Calculated properties

RPBE//r2SCAN+rVV10 predicts that the reaction RuO3(OH)* + H2 → (RuO3(OH)·H2)* (with its H-H bond parted) on TiN(111), with a full layer of O in the places of the next N, and H on one O in three, carrying the product of O-H* + RuO4 → O* and (RuO4·H)* (surface cell area 0.93 nm²) (remark: not checked against measurements; a structure isn't fully relaxed; other bonds change too; the path runs on past a lower product; the reference surface relaxed to a lower form) has a reaction energy from the separated reactants to the adsorbed products, with the surface annealed of -0.29 eV.

optB88-vdW//rev-vdW-DF2 gives the reaction CH3CH2I* → CH3CHI* + H* on Rh(111) (remark: not checked against measurements) a reaction energy with each species adsorbed separately of 1.62 eV.

rev-vdW-DF2//r2SCAN+rVV10 gives the reaction MoCl5 → MoCl4* + Cl* at a full inhibitor layer of bis(dimethylamino)dimethylsilane (bound by SiMe2(NMe2)2 → SiC6H17N2* + ½ H2; 2.0 per nm²) on clean Mo(110) (surface cell area 1.54 nm²) (remark: not checked against measurements; other bonds change too; the inhibitors move aside, over an unknown barrier) a reaction energy to the adsorbed products, relative to the separated reactants of -5.94 eV.

RPBE//rev-vdW-DF2 gives the SiH* ⟶ H* + Si* dissociation on the Si-terminated (111) facet of NiSi2 (remark: not checked against measurements) a reaction energy with each species adsorbed separately of -0.33 eV.

rev-vdW-DF2 gives the reaction cyclo[CCCHCHCH]* → CCHCHCHC* on Ru(10-11) (remark: not checked against measurements) a reaction energy with each species adsorbed separately of -0.96 eV.

ωB97M-V//r2SCAN+rVV10 predicts that the reaction O-H* + AlCl3 → O-AlCl2* + HCl on a-SiO2 with a surface OH coverage of 4.1 per nm² (surface cell area 1.45 nm²) (remark: not checked against measurements; one patch of a glass that a learned potential made; the slab has a lower form) has a reaction energy to the adsorbed products, relative to the separated reactants of -1.14 eV, a net reaction energy with reactants and products at infinite separation of -0.87 eV and a product desorption energy of 0.27 eV.

HSE06-D3(BJ)//r2SCAN+rVV10 gives the reaction [C2H3O2]* + Ru(C6H6)(chd) → [C2H3O2]Ru(C6H6)* + chd (Ru(C6H6)(chd) = (benzene)(1,3-cyclohexadiene)ruthenium) at a full inhibitor layer of acetic acid (bound by AcOH + NH2* → C2H3O2* + NH3; 4.3 per nm²) on amorphous Si3N4 with 4.3×10¹⁴ cm⁻² NH2 and 4.3×10¹⁴ cm⁻² NH (surface cell area 1.16 nm²) (remark: not checked against measurements; its edge-sharing tetrahedra may be unusually reactive; one patch of a glass that a learned potential made; the slab has a lower form) a net reaction energy with reactants and products at infinite separation of 1.63 eV.

rev-vdW-DF2 gives the reaction Al(C2H5)2(acac)* → Al(C2H5)(acac)* + C2H5* on Al/Rh-terminated RhAl(110) (acac: acetylacetonate) (remark: this method puts whole depositions too far uphill) a reaction energy with each species adsorbed separately of -0.39 eV.

optB88-vdW//rev-vdW-DF2 predicts that SiCl(CH3)3* → SiCl(CH3)2* + CH3* on Ir(111) (remark: not checked against measurements) has a reaction energy with each species adsorbed separately of -1.00 eV.

RPBE//rev-vdW-DF2 gives CHNH(ads) → HCN(ads) + H(ads) on Al3Sc(111) with mixed Al/Sc termination (remark: not checked against measurements) a reaction energy with each species adsorbed separately of 0.35 eV.

r2SCAN+rVV10//rev-vdW-DF2 predicts that the reaction BH2N(CH3)2* → N(CH3)2* + BH2* on W(110) (remark: not checked against measurements) has a reaction energy with each species adsorbed separately of 0.26 eV.

RPBE//rev-vdW-DF2 gives CH3C(CH3)NCH(ads) → CH3C(CH3)NC(ads) + H(ads) on NiSi(111) with mixed Ni/Si termination (remark: not checked against measurements) a reaction energy with each species adsorbed separately of 0.31 eV.

optB88-vdW//rev-vdW-DF2 predicts that the reaction CH2C* → CHC* + H* on Al-terminated γ-TiAl(110) (remark: not checked against measurements) has a reaction energy with each species adsorbed separately of -0.48 eV.

RPBE//rev-vdW-DF2 predicts that the reaction H2* → 2 H* on Si/Ti-terminated C54-TiSi2(131) (axes a < b < c) (remark: not checked against measurements) has a reaction energy with each species adsorbed separately of -0.02 eV.

r2SCAN+rVV10 gives the reaction PH2(tBu) → PH(tBu)* + H* (PH2(tBu) = (tert-butyl)phosphine) on clean p(2×2)-reconstructed Si0.5Ge0.5(100) surface with asymmetric dimers (surface cell area 1.22 nm²) (remark: not checked against measurements; one random arrangement of the alloy) a reaction energy to the adsorbed products, relative to the separated reactants of -2.02 eV.

ωB97M-V//r2SCAN+rVV10 gives the ligand transfer F* + Hacac → acac* + HF, which hands acac to a top Zr atom (originally bonded to 5 F and 3 O) on fluorinated monoclinic ZrO2(-111) surface at a F coverage of 18.0 nm⁻² (1.33 nm² supercell) (remark: not checked against measurements; other bonds change too; the starting site has a lower form; the surface is metastable, as it has a lower form) a reaction energy ΔE = E(separated products) − E(separated reactants) of -0.37 eV, an energy of reaction from the isolated reactants to the adsorbed products, without desorption of -1.03 eV and a desorption energy (E_des) of the gas-phase product of 0.66 eV.